{"formula": "NiAs-type IrSn", "sg": "#194", "case": "(21-30) slab", "xc": "DFT (r2SCAN)", "electron work function [eV]": 4.63}
{"formula": "O3Rh2", "sg": "#71", "xc": "DFT (r2SCAN)", "V/N [Å3/atom]": 11.4}
{"formula": "CrMo4N3TiZr2", "sg": "#123", "xc": "DFT (r2SCAN)", "shear modulus [GPa]": 138, "E-modulus [GPa]": 347}
{"formula": "Ni9Pt", "sg": "P4/mmm", "xc": "DFT (r2SCAN)", "largest atomic magnetic moment [μ_B]": 0.85, "saturation magnetization [T]": 0.74, "magnitude of the spin polarization at the Fermi level [%]": 76, "energy of the lowest non-ferromagnetic order relative to the ferromagnetic state [meV per magnetic atom]": 5}
{"formula": "KMgSbTeZn", "sg": "#62", "xc": "HSE06+D3", "calculated Eg (direct) [eV]": 1.21, "mass per unit volume [g/cc]": 4.42, "energy above the convex hull of competing phases [meV/atom]": 30}
{"formula": "In3N4Y", "sg": "#160", "xc": "DFT (r2SCAN)", "V/N [Å3/atom]": 15.5}
{"formula": "MnFeIn2O6", "sg": "P21/c", "xc": "DFT (r2SCAN)", "net magnetization [μ_B/atom]": 0.00}
{"formula": "NaAgSe", "sg": "P4/nmm", "xc": "DFT (r2SCAN)", "shear modulus [GPa]": 19, "E-modulus [GPa]": 49}
{"formula": "Ba4Mo2O12Re", "sg": "#166", "xc": "DFT (r2SCAN)", "mass per unit volume [g/cc]": 7.05, "energy above the convex hull of competing phases [meV/atom]": 21, "cohesive energy [eV/atom]": 5.88}
{"formula": "BiO4Sc", "sg": "#13", "xc": "DFT (r2SCAN)", "calculated band-gap energy [eV]": 1.56}
{"formula": "CaI4Li4Se", "sg": "#139", "xc": "DFT (r2SCAN)", "bulk modulus B0 [GPa]": 19}
{"formula": "InN5Ti3", "sg": "#63", "xc": "DFT (r2SCAN)", "V/N [Å3/atom]": 10.5}